First-principles data

Task: estimate the r2SCAN result for Bi5O4F7 (Aea2).
Answer: magnetic moment per atom 0.00 μ_B/atom

Task: estimate the r2SCAN result for Sr7CaAl16Si16O64 (P-3).
Answer: magnetic moment per atom 0.00 μ_B/atom

Task: estimate the r²SCAN+U+rVV10 result for MnCuCl3 (R-3).
Answer: magnetic moment per atom 0.00 μ_B/atom

Task: estimate the r²SCAN+rVV10 result for Pb15AgK8Cs8Cl48 (P1).
Answer: magnetic moment per atom 0.00 μ_B/atom

Task: estimate the rev-vdW-DF2 result for Ga7YSe20 (Cm).
Answer: magnetic moment per atom 0.00 μ_B/atom

Task: estimate the HSE06+D3 result for α-dysprosium sesquisulfide (remark: 4f moments left out).
Answer: magnetic moment per atom 0.00 μ_B/atom

Task: estimate the r²SCANh result for CrMg16Sr7P16 (C2/m).
Answer: magnetic moment per atom 0.10 μ_B/atom

Q: What does HSE06+D3 give for PTe16Se7O56 (Cm)?
A: The magnetic moment per atom is 0.00 μ_B/atom.

Q: What does r2SCAN give for HfPdCu (I4mm)?
A: The magnetic moment per atom is 0.00 μ_B/atom.

Q: What does r2SCAN give for Sc5Ge4 (Cmce)?
A: The magnetic moment per atom is 0.00 μ_B/atom.

Task: estimate the r2SCAN result for Rh3HfGe2 (P63/mmc).
Answer: magnetic moment per atom 0.00 μ_B/atom

Task: estimate the r2SCAN result for Au16WY15 (Fm-3m).
Answer: magnetic moment per atom 0.08 μ_B/atom

Task: estimate the PBEsol result for GaCoGe2 (Cmcm).
Answer: magnetic moment per atom 0.00 μ_B/atom

Q: What does r2SCAN give for distrontium iridium tetroxide (I4/mmm) (remark: the magnetic order is undecided)?
A: The magnetic moment per atom is 0.13 μ_B/atom.
When Sr2IrO4 (I41/acd) is measured, the saturation moment per atom is 0.02 μB (weak ferromagnetic moment from spin canting, approximate).

Task: estimate the rev-vdW-DF2 result for Sb2Se2S (R-3m).
Answer: magnetic moment per atom 0.00 μ_B/atom

Q: What does HSE06 give for CaCd7O8 (P-6m2)?
A: The magnetic moment per atom is 0.00 μ_B/atom.

Task: estimate the r2SCAN result for La4PdIn12 (Im-3m).
Answer: magnetic moment per atom 0.00 μ_B/atom

Task: estimate the r²SCAN+rVV10 result for AlMgCa (Imma).
Answer: magnetic moment per atom 0.00 μ_B/atom

Task: estimate the r2SCAN result for BaGeTeO6 (P-6c2).
Answer: magnetic moment per atom 0.00 μ_B/atom

Q: What does r2SCAN give for GaZn2LiSe4 (I-42m)?
A: The magnetic moment per atom is 0.00 μ_B/atom.

Q: What does r2SCAN give for mercury(I) tungstate (C2/c)?
A: The magnetic moment per atom is 0.00 μ_B/atom.

Task: estimate the r2SCAN result for ZnAgBa (P63/mmc).
Answer: magnetic moment per atom 0.00 μ_B/atom

Task: estimate the PBEsol result for Mg2Sc2Y (Cmcm).
Answer: magnetic moment per atom 0.00 μ_B/atom

Q: What does LDA give for SrAu2 (Imma)?
A: The magnetic moment per atom is 0.00 μ_B/atom.

Task: estimate the r2SCAN result for YPtSb (F-43m).
Answer: magnetic moment per atom 0.00 μ_B/atom

Task: estimate the r2SCAN result for BaZn2Sb2 (Pnma).
Answer: magnetic moment per atom 0.00 μ_B/atom

Q: What does r2SCAN give for PdHf4C3 (R-3m)?
A: The magnetic moment per atom is 0.00 μ_B/atom.

Q: What does r²SCAN+U give for monoclinic copper monoxide?
A: The magnetic moment per atom is 0.00 μ_B/atom.

Q: What does r2SCAN give for Hf6GaN4 (Cmcm)?
A: The magnetic moment per atom is 0.00 μ_B/atom.

Q: What does optB86b-vdW give for Zr3NaTe6 (P-3m1)?
A: The magnetic moment per atom is 0.00 μ_B/atom.

Task: estimate the r2SCAN result for Ti5CaBa4O15 (Cm).
Answer: magnetic moment per atom 0.00 μ_B/atom

Q: What does r²SCAN+U+rVV10 give for NiUO4 (Imma)?
A: The magnetic moment per atom is 0.00 μ_B/atom.